Simulation summary

When B20 CoGe (space group P213) is calculated with PBE, the heat of formation is -0.21 eV per atom.